First-principles data

β-Si3N4 (P63/m), -0.75% biaxial strain in the (0001) plane / PBE / unit-cell edge length a 7.606 angstrom / unit-cell parameter c 2.936 angstrom / theoretical density 3.167 g/cm^3 / ⟨d$_{NN}$⟩ 1.736 angstrom / smallest first-neighbour distance of silicon 1.733 angstrom / longest Si–neighbour distance in the first coordination sphere 1.745 angstrom [experimental value: unstrained Si3N4 (β, P63/m): a = 7.608, c = 2.91 Å, density = 3170 kg/m³, or 3.17 g/cm³]
K2S2O4ClF (Pm), -1% uniaxial strain along [100] / r2SCAN (remark: doubtful) / reciprocal of the direction-averaged inverse hole effective mass 0.611 m_0